Computed values

| Formula | Method | Result |
|---|---|---|
| Cmcm Zr3AlN(021) on P21/m HfS3(001) | r2SCAN+rVV10 | shortest interfacial contact distance 2.26 Å; interfacial dipole -0.53 eV |
| P6/mmm NdGa2(0001) on P-6m2 InSe(0001) | r2SCAN+rVV10 | shortest interfacial contact distance 2.95 Å; interfacial dipole -1.84 eV |
| P-6m2 WN(0001) on R-3m LiCoO2(0001) | r2SCAN+rVV10 | shortest interfacial contact distance 2.19 Å; interfacial dipole 4.94 eV |
| cubic Nb$_{3}$Al$_{2}$C(100) grown on ferroelectric orthorhombic HfO$_{2}$(100) | r2SCAN+rVV10 | shortest interfacial contact distance 1.76 Å; interfacial dipole -0.59 eV |
| cementite-type Cr$_{3}$C(001) grown on orthorhombic AlInN$_{2}$(010) [wurtzite (10-10)] | r2SCAN+rVV10 | shortest interfacial contact distance 1.80 Å; interfacial dipole 0.53 eV |
| Fd-3m C(100) on P63/mmc MoTe2(0001) | r2SCAN+rVV10 | shortest interfacial contact distance 2.35 Å |
| antifluorite Ir$_{2}$P(100) grown on cubic AlSb(100) | r2SCAN+rVV10 | shortest interfacial contact distance 2.40 Å; interfacial dipole 0.59 eV |
| tetragonal HfSiS(001) grown on tetragonal AgGaS$_{2}$(103) | r2SCAN+rVV10 | shortest interfacial contact distance 2.35 Å; interfacial dipole -0.43 eV |
| I4/mmm VNi3(112) on R-3c Ga2O3(0001) | r2SCAN+rVV10 | shortest interfacial contact distance 1.95 Å; interfacial dipole 0.66 eV |
| tetragonal SrNb$_{4}$O$_{6}$(001) grown on cubic GaP(110) | r2SCAN+rVV10 | shortest interfacial contact distance 2.97 Å; interfacial dipole -2.65 eV |
| tetragonal TaAs(001) grown on stannite-type Ag$_{2}$ZnSnS$_{4}$(001) | r2SCAN+rVV10 | shortest interfacial contact distance 2.41 Å; interfacial dipole -0.36 eV |
| P-3m1 BaMg2Sb2(0001) on P3221 SiO2(01-11) | r2SCAN+rVV10 | shortest interfacial contact distance 1.84 Å |
| hexagonal MoN(10$\bar{1}$1) grown on trigonal Si$_{3}$N$_{4}$(10$\bar{1}$0) | r2SCAN+rVV10 | shortest interfacial contact distance 1.72 Å; interfacial dipole -1.06 eV |
| hexagonal V$_{2}$AlC(0001) grown on trigonal La$_{2}$O$_{3}$(0001) | r2SCAN+rVV10 | shortest interfacial contact distance 2.03 Å; interfacial dipole 2.91 eV |
| P-31c Ti6O(10-11) on Pbcm TlF(100) | r2SCAN+rVV10 | shortest interfacial contact distance 1.84 Å; interfacial dipole -0.03 eV |
| InSe(0001) [P6$_{3}$/mmc] grown on cubic C(110) | r2SCAN+rVV10 | shortest interfacial contact distance 3.15 Å |